| Formula | Symmetry | Case | Theory | Remark | Result |
|---|---|---|---|---|---|
| Co(acac)3 adsorbed on Co/Si-terminated CoSi(100) precovered with 10.2 H per nm² | - | 1.56 nm² cell, acac: acetylacetonate | r²SCAN+rVV10//rev-vdW-DF2 | the same calculation in rev-vdW-DF2 missed its lab check on clean surfaces; the slab's lower magnetic state isn't used | adsorption energy E$_{ads}$ (negative = bound) -0.77 eV |
| aqueous Ge-O scission with HCl as the etching species (Ge(SiH$_3$)$_3$-OH cluster for SiGe) | - | 3 further explicit waters, etchant at 1 mol/L, its parts already together, associative path | PBE0-D3(BJ)/SMD//B3LYP-D4 | this method missed its lab check; the change with temperature is unreliable | per-bond log10 TST rate (rate in s⁻¹) for 1 M preassociated etchant at T = 80 °C 7.2 |
| hexagonal La2O3 | P-3m1 | Y on La's site next to interstitial H, charge 0, spin 1/2, about Cs symmetry, nucleus: O with 4 La at 2.36 to 2.43 Å and 1 H at 2.46 Å, 2.46 Å from the atom with the most spin, mean of 2 alike | DD-PBE0 on HSE06 geometries | this charge is never the stable one | ¹⁷O isotropic hyperfine coupling constant -12.1 MHz; anisotropic part b of the ¹⁷O hyperfine interaction (A∥ = a$_{iso}$ + 2b) -10.5 MHz; ¹⁷O NQCC -0.52 MHz; Voronoi spin population of the atom 0.059 electrons |
| perovskite BaZrO$_3$ containing 1 Ba vacancy and 2 interstitial H per 8 formula units | - | lowest arrangement found, stress-free, space group Pmm2, pseudocubic axes a ≤ b ≤ c | PBEsol | the same calculation in r2SCAN+rVV10 missed its lab check | soft-mode frequency (E ∥ a) 171 cm^-1; ω$_{soft}$ (E ∥ b) 123 cm^-1; soft-mode frequency along the c axis 95 cm^-1; ratio of the soft-mode dielectric strength to the ionic permittivity along a 0.17; relative contribution of the soft mode to the lattice dielectric constant along b 0.13; soft-mode fraction of the ionic dielectric constant along c 0.25 |
| protolytic ligand exchange Al(CH$_3$CH(CH$_3$)O)(CH$_3$)I + HI → Al(CH$_3$CH(CH$_3$)O)I2 + CH$_4$ in the gas phase | - | - | r²SCAN-D4//ωB97X-D3(BJ) | - | reaction enthalpy ΔH$_r$ (298 K) -134.2 kJ/mol |
| Si-C scission of SiF$_3$-CH$_2$Cl by F⁻ in water, modelling a low-k film before or after plasma exposure | - | 3 further explicit waters, etchant at 1 mol/L, associative path | PBE0-D3(BJ)/SMD//B3LYP-D4 | this method missed its lab check; no saddle was found, so a constrained structure stands in for it | Gibbs free energy change at 25 °C from the separated reactants to transition state 1 (Si-F bond-forming step) 31.7 kJ/mol |
| silicon-rich amorphous SiN:H network in which H makes up 13% of the atoms (Si$_{52}$N$_{56}$H$_{16}$ cell) | - | reaction Si-H + H2 → Si-H + H2 of one molecule with one Si-H bond, at one 1.5 Å bond picked for a low transition state, with the attacked Si bonded to 1 H, 1 N and 2 Si, and the leaving H to 1 Si, at the transition state | r²SCAN+rVV10 | the glass is a bond-switching model; a higher saddle may lie on the way | imaginary normal-mode frequency with the remainder of the glass matrix immobilized 504 cm^-1; distance between the attacked Si and the leaving H 1.82 Å; Si–H distance (attacked atom to the molecule's attacking atom) 2.71 Å; distance between the attacking H of the molecule and the transferred H 1.36 Å; H–H distance between the leaving and transferred atoms 0.84 Å |
| HfZrO4 | Pc | Sr on Hf's site next to Sr on Hf's site, polar orthorhombic phase, Hf and Zr in alternate (001) planes, charge -1, spin 1/2, about C1 symmetry, nucleus: Zr with 7 O at 2.03 to 2.38 Å, 2.11 Å from the atom with the most spin | r²SCAN on HSE06 geometries | this charge is never the stable one | Voronoi spin population of the atom -0.012 electrons |
| uncovered GaN(10-10) | - | band of the Mo-O stretch of O bonded to Ga and Mo (one mode per cell) at the reacting site after the step MoO2Cl2 → MoO2Cl* + Cl*, 1.0 nm² cell | PBEsol | not checked against measurements; the product may have lower forms; rough, from few k-points | infrared band strength per cell, summed over the two in-plane axes 410 km/mol |
| adlayer of atomic Cu on Al/Cu-terminated θ-CuAl2(101) | - | 1.41 nm² cell | rev-vdW-DF2 | not checked against measurements; the surface itself rearranges; lies above a mixture of thinner and denser layers in rev-vdW-DF2 | ΔE$_f$ per adsorbate at 4.3 nm^-2 vs. Cu(s), mean -0.05 eV |
| Si$_{0.5}$Ge$_{0.5}$(100) passivated with OH on the Si end and H on the Ge end of every dimer, switching sides from one dimer to the next in the row | - | surface O atom (bonded to H and Si, and to B of the adsorbate; level with the adsorbate-free surface's top heavy atom) beside intact adsorbed BCl3, coverage 0.82 per nm² | r²SCAN on r²SCAN+rVV10 geometries | one random arrangement of the alloy | O Bader charge (ground state) -1.52 e; Bader charge of O with the core hole (hole charge included) -0.97 e |
| α-cristobalite SiO$_2$(101) with 4.9 NH$_2$ per 100 Å² | - | etch step (*O)3SiF + HCl(g) → (*O)2SiClF + *OH (HCl breaking the Si-O back bond), 1.63 nm² cell | HSE06-D3(BJ)//r²SCAN+rVV10 with a CCSD(T) cluster correction | r2SCAN+rVV10 missed its lab check on barriers; the surface is metastable, as it has a lower form | TS energy relative to isolated reactants 1.27 eV; reverse activation barrier 0.47 eV |
| IGZO (InGaZnO$_4$) | P2/m | defect pair of a Sn atom occupying a Ga lattice site and a Zn vacancy defect, with its cations ordered, net spin 1 μB at charge 0 and 0 μB at charge -1 | HISS | one charge is never the lowest (negative U) | configuration coordinate displacement ΔQ for the 0/-1 transition 2.85 amu^½ Å; maximum displacement of any atom between the q = 0 and q = -1 geometries 0.12 Å |
| dmap* + CH$_3$CH$_2$OH* → Hdmap* + CH$_3$CH$_2$O* on Cu(111) | - | Hdmap: 1-dimethylamino-2-propanol, dmap: 1-dimethylamino-2-propoxide | RPBE//rev-vdW-DF2 | not checked against measurements | ΔE of reaction with adsorbates at infinite separation 0.08 eV |
| alpha-aluminium oxide | R-3c | defect pair of a Ga atom occupying an Al lattice site and a Zr atom occupying an Al lattice site, charge 0, spin 1/2, about C1 symmetry, nucleus: O with 2 Al at 1.82 to 1.86 Å, 1 Ga at 2.07 Å and 1 Zr at 2.19 Å, 2.19 Å from the atom with the most spin | HSE06 | this charge is never the stable one | p-orbital spin population in the atom's PAW sphere 0.010 electrons |
| a Si dangling bond (backed by two Si and one O) near the interface of SiO2 on Si(001) | - | 1.2 Å into the Si from interface 1, total charge +1, reaction: Si-H + H in a bond of the channel → bare Si + H2 | HSE06 | one path at one site in one model; this method missed its lab check | energy of the transition state with respect to a lone neutral dangling bond, a free H$_2$ molecule and a hole at the Si VBM 0.44 eV; energy of the reaction end point, taking the isolated charge-neutral dangling bond plus H$_2$(g) plus a hole at the silicon VBM as zero -0.33 eV |
| Ga-Zn-O in the amorphous phase (Ga:Zn at. ratio 1:2) | - | O atom (bonded to 1 Ga and 3 Zn; 2.51 Å from the defect) at an O vacancy (charge 0; the missing O was bonded to 1 Ga and 3 Zn; nearest metals Zn at 1.4 Å, Ga at 1.7 Å, Zn at 1.9 Å, Zn at 2.4 Å and Zn at 3.4 Å) | LAK on r²SCAN geometries | such values missed their lab check; a learned potential made the glass; the sign means little, as η is near 1 | NQCC C_Q for ¹⁷O -2.03 MHz |
| the reaction Ir(EtCp)(CO)2* → Ir(cyclo[C(CHCH3)CHCHCHCH])(CO)2* + H* on Ir(111) precovered with 5.6 CO per nm² | - | 1.61 nm² cell | RPBE//rev-vdW-DF2 | the reactant is unbound in this method, so this means little | intrinsic activation energy of the surface step, from the adsorbed reactant 1.47 eV |
| subsurface O_i in ScSi(010) (Sc termination) | - | axes c < a < b, 1.7 O atoms/nm², most stable site 2.15 to 4.3 Å deep | rev-vdW-DF2 | run without spin, though it may be magnetic | maximum host-atom displacement Δr$_{max}$ 0.22 Å; host-lattice strain energy 0.53 eV |
| surface-hydroxylated m-ZrO$_2$(-111) (4.5 OH_br/nm²) | - | surface Zr atom (bonded to 6 O, and to N of the adsorbate; 1.5 Å below the adsorbate-free surface's top heavy atom) beside the adsorbed product of the step O-Hf(NMe2)3* + H2O → O-Hf(NMe2)2(OH)* + HNMe2 (earlier: Hf(NMe2)4 binds at O-H and loses NMe2 as HNMe2), coverage 0.75 per nm² | r²SCAN+rVV10 | the product may have lower forms | min. Zr-O bond distance 2.08 Å; Zr-O bond length (max) 2.31 Å; Zr–N(ads) bond length 2.44 Å |
| zirconium diboride (ZrB$_2$) | P6/mmm | Rh atom occupying a Zr lattice site | PBEsol on r²SCAN geometries | not checked against measurements; may not be converged with the cell's size | solution energy of Rh relative to bulk Rh and bulk Zr 4.79 eV |
| silicon (Si) | - | defect pair of a Sb substitutional and a Te substitutional, net spin 1 μB at charge +2 and 0 μB at charge +1 | HISS | it has rearranged away from the named sites; the pair isn't bound at some charges; one vibration describes it poorly; such barriers missed their lab check, and real ones can be far lower | classical hole capture barrier at charge +1 from the configuration coordinate diagram 0.02 eV; Marcus activation energy for hole capture by the defect in charge state +1 0.00 eV |
| Al(CH3)3F* + RuF4* → Al(CH3)2F* + Ru(CH3)F4* on RuAl(110) (Al/Ru termination) | - | - | RPBE//rev-vdW-DF2 | a bond is so stretched that an adsorbate may be little more than its pieces; the path may not begin at the reactant's pose; further bonds break past the saddle | activation energy E$_a$ (reference: reactants adsorbed separately) 0.89 eV |
| In-Ga-O in the amorphous phase (In:Ga at. ratio 2:1) | - | O atom (bonded to 2 In and 1 Ga; 3.00 Å from the defect) at an O vacancy holding two H (charge +2; as one H on metal and a hydroxyl; the missing O was bonded to 1 In and 2 Ga; nearest metals Ga at 2.0 Å, Ga at 2.1 Å, In at 2.4 Å, In at 3.0 Å and Ga at 3.7 Å) | LAK on r²SCAN geometries | such values missed their lab check; a learned potential made the glass | NQCC C_Q for ¹⁷O 4.05 MHz |
| β-Ga2O3 (C2/m) with I on 5.56% of the O sites (3.2×10²¹ cm⁻³) | - | periodic array of neutral dopants, site beside 3 Ga (1 of them tetrahedral), at the undoped r2SCAN lattice, no spin-orbit coupling | LAK on r²SCAN geometries | not checked against measurements; the valence band edge is ill-defined | theoretical ⟨E$_{IB}$⟩ − E$_V$ of the lowest gap impurity band 0.19 eV; theoretical lower edge of the lowest in-gap impurity band relative to the VBM -0.36 eV; theoretical top of the lowest impurity band in the band gap, measured from the valence band maximum 0.61 eV; percent occupancy of the lowest impurity band in the forbidden gap 100 %; share on I of the lowest impurity band in the gap 33 %; I-neighbor fraction of the lowest IB in the gap 6 % |
| gas-phase dissociative electron attachment e⁻ + ZrPh(OMe)3 → Zr(OMe)3 + Ph⁻ | - | - | ωB97M-V//ωB97X-D3(BJ) | not checked against measurements | reaction threshold energy from thermochemistry at 0 K 2.41 eV |
| orthorhombic (Pca2_1) Hf$_{0.5}$Zr$_{0.5}$O$_2$(001) ferroelectric capacitor with Ti-terminated TiN(111) electrodes at zero bias | - | 8 cation planes thick, ordered alloy, rock-salt TiN strained to fit the film, abrupt single-domain model, polarization counted from cubic fluorite, polarized from bottom to top, with one added H atom in the top electrode, one per 79 Å², neutral cell, planes counted from the interface that the polarization points away from | r²SCAN+rVV10 | not checked against measurements; the film became distorted at an interface | layer-resolved density of states at E$_F$ for cation layer 1 0.24 per eV per cation; layer-resolved density of states at E$_F$ for cation layer 2 0.013 per eV per cation; layer-resolved density of states at E$_F$ for cation layer 3 0.0019 per eV per cation; layer-resolved density of states at E$_F$ for cation layer 4 0.00034 per eV per cation; layer-resolved density of states at E$_F$ for cation layer 5 0.0013 per eV per cation; layer-resolved density of states at E$_F$ for cation layer 6 0.016 per eV per cation |
| fluorinated monoclinic HfO$_2$(-111) with 18.3 F per nm², after 2.3 exchanges per nm² of O for 2 F | - | one impact of a neutral 25 eV Ar atom, incident along the normal, on a line that passes 1.32 Å from F 1.0 Å above the top and 0.56 Å from Hf 0.5 Å below the top, slab at 0 K, depths below the host's highest atom, negative above it | r²SCAN molecular dynamics | the total energy wasn't well conserved; one trajectory, not a mean | E$_k$(slab) after 532.6 fs 4.42 eV |
| Ga-Zn-O in the amorphous phase (Ga:Zn at. ratio 1:1) | - | O atom (bonded to 1 Ga and 2 Zn at 1.79 to 1.94 Å), defect-free, quenched sample 6 | HSE06 on r²SCAN geometries | such values missed their lab check; a learned potential made the glass | NQCC C_Q for ¹⁷O 4.65 MHz |
| bridged organosilica glass (SiCOH) with 25% CH$_2$ and 75% O bridges (simulated as Si$_{32}$C$_{16}$O$_{48}$H$_{32}$) | - | reaction Si-O + CH3OH → Si-OCH3 + H-O of one molecule with one Si-O bond, at one 1.63 Å bond picked for a low transition state, with the attacked Si bonded to 4 O, and the leaving O to 2 Si at an angle of 134° to the bond | transition-state theory on r²SCAN+rVV10 | not checked against measurements; the glass is a bond-switching model; no tunnelling or back reaction | log10 of the attempt frequency in s⁻¹ at 25 °C, including the zero-point energy factor 13.1; log10 of the first-order rate constant in s⁻¹ at 400 °C for a molecule adjacent to the bond 2.0; lg r at 400 °C (reaction frequency r per bond in s⁻¹, gas uptake equilibrated at 1 bar) -1.9; log10 of the attempt frequency in s⁻¹ at 400 °C, including the zero-point energy factor 12.2; log10 of the first-order rate constant in s⁻¹ at 900 °C for a molecule adjacent to the bond 6.1; lg r at 900 °C (reaction frequency r per bond in s⁻¹, gas uptake equilibrated at 1 bar) 0.8 |
| a-La$_2$Si$_2$O$_7$ | - | reaction La-O + CH3OH → La-OCH3 + H-O of one molecule with one La-O bond, at one 2.16 Å bond picked for a low transition state and for a low product, with the attacked La bonded to 6 O, and the leaving O to 3 La at angles of 127° and 138° to the bond, with the molecule beside it, before it reacts | r²SCAN+rVV10 | a learned potential made the glass; other bonds change too; the starting state may be no true minimum | distance between the attacked La and the leaving O 2.19 Å; distance of the molecule's oxygen atom from the attacked lanthanum atom 2.63 Å; O–H distance (O from the molecule, H the transferred atom) 1.01 Å; O···H distance (leaving atom to transferred atom) 2.95 Å |
| the reaction MoCp(CO)2(NO)* → MoCp(CO)(NO)* + CO* on Mo(110) precovered with 6.8 O per nm² | - | 1.75 nm² cell | rev-vdW-DF2 | the barrier may be too high, as the path starts above the reactants' lowest state | Mo-C bond length in the transition state (breaking bond) 2.78 Å; imaginary frequency of the transition state (magnitude, rigid slab) 132 cm^-1; net atomic Bader charges summed over the adsorbate in the transition state -2.80 e; zero-point energy correction to the forward activation energy -0.06 eV |